DFT results

harmonic transition-state theory on RPBE//rev-vdW-DF2 run on reaction Mo(CH2CHCH2)Cp(CO)2* → Mo(cyclo[CCHCHCHCH])(CH2CHCH2)(CO)2* + H* on Mo(110) (remark: it probably has a faster way to split) finished: decadic logarithm of the forward rate coefficient in s⁻¹ at 200 °C = 0.8, decadic logarithm of the forward rate coefficient in s⁻¹ at 300 °C = 2.8, decadic logarithm of the forward rate coefficient in s⁻¹ at 400 °C = 4.3, log10(k_rev/s⁻¹) at 300 °C, per site at unit coverages = -4.3, reactive sticking coefficient at 300 °C (log10) = 0.0
harmonic transition-state theory on RPBE//rev-vdW-DF2 run on reaction Ru(Cp)* → Ru(cyclo[CCHCHCHCH])* + H* on Ru(0001) precovered with 3.9 N per nm², supercell area of 1.02 nm² (remark: the layer rearranges into a higher form than its reference, and a lower one may exist; the search may have missed a lower arrangement of the layer) finished: decadic logarithm of the forward rate coefficient in s⁻¹ at 200 °C = -1.8, decadic logarithm of the forward rate coefficient in s⁻¹ at 300 °C = 0.7, decadic logarithm of the forward rate coefficient in s⁻¹ at 400 °C = 2.4, log10(k_rev/s⁻¹) at 300 °C, per site at unit coverages = 9.4